Simulation summary

[DFT (r2SCAN)] Au4InBiSb2 [I4/mmm]: total DOS at the Fermi energy calculated with SOC = 0.50 per eV per atom
[DFT (r2SCAN)] ErAuSn [P63mc]: total DOS at the Fermi energy calculated with SOC = 0.11 per eV per atom
[DFT (r2SCAN)] Th2PaN3 [C2/m]: total DOS at the Fermi energy calculated with SOC = 0.45 per eV per atom
[r2SCAN+rVV10] BaCuBiP [P4/nmm]: total DOS at the Fermi energy calculated with SOC = 0.42 per eV per atom
[DFT (r2SCAN)] Nb2NiIr5 [Amm2]: total DOS at the Fermi energy calculated with SOC = 0.52 per eV per atom, binding energy per atom relative to free atoms (SOC included) = 6.75 eV/atom
[DFT (r2SCAN)] CaPd2Pt3 [P6/mmm]: total DOS at the Fermi energy calculated with SOC = 0.59 per eV per atom
[DFT (r2SCAN)] Pd8GaTe2 [Immm]: total DOS at the Fermi energy calculated with SOC = 0.52 per eV per atom
[r2SCAN+rVV10] Na3ScPa2Te6 [C2/m]: total DOS at the Fermi energy calculated with SOC = 0.57 per eV per atom
[r2SCAN+rVV10] CrSb3S8 [R-3m]: total DOS at the Fermi energy calculated with SOC = 0.25 per eV per atom
[DFT (r2SCAN)] La4CoSnBi [Cmcm]: total DOS at the Fermi energy calculated with SOC = 0.49 per eV per atom
[DFT (r2SCAN)] Ca2AlSn2 [C2/m]: total DOS at the Fermi energy calculated with SOC = 0.29 per eV per atom
[DFT (r2SCAN)] Sc6Ir5Zn [Immm]: total DOS at the Fermi energy calculated with SOC = 0.34 per eV per atom, binding energy per atom relative to free atoms (SOC included) = 5.79 eV/atom